First-principles data

With WC, we obtain for SiC (carborundum) [P6_3/mmc, No. 194] (remark: doubtful: it includes the strain energy of another functional's geometry) an energy relative to the zinc blende structure of 739.9 meV/atom.

With DFT-PBE, we obtain for In2ScAlN4 [Cm, No. 8] (uniaxial [100] strain of +2%) (remark: doubtful) a hole mass (harmonic mean over directions) of 1.655 m_e.

With optB88-vdW, we obtain for Pb2ZrSnO6 [Pmm2, No. 25] (under biaxial strain of -1% in the (001) plane) a mean electron effective mass of 0.50 electron masses.

With DFT-PBEsol, we obtain for ordered Sn0.7Si0.3 [Imm2, No. 44] (under biaxial strain of -2% in the (001) plane) a volume of 23.6 Å³ per atom.

Calculations on NaLiTa2O6 [Amm2, No. 38] with SevenNet-0 (machine-learned potential) yield a formation energy of -2.66 eV per atom.

Calculations on a 2D sheet of HfSSe (under an in-plane biaxial strain of +0.8%) with DFT-PBEsol (remark: without LO-TO splitting) yield a highest zone-center phonon frequency of 303 cm⁻¹.

Calculations on MgCdCu4O6 [Cm, No. 8] with DFT-PBE yield a density of 5.351 g/cm³, a mean distance to the nearest neighbour of 1.981 Å, a lattice constant a of 5.642 Å, a lattice constant b of 9.906 Å, a lattice constant c of 5.407 Å and a β of the conventional cell of 90.64 °.

Calculations on Al4PAs2Sb [Pmm2, No. 25] (uniaxial [100] strain of +1.6%) with HSE06@PBE yield a calculated smallest direct gap of 1.459 eV.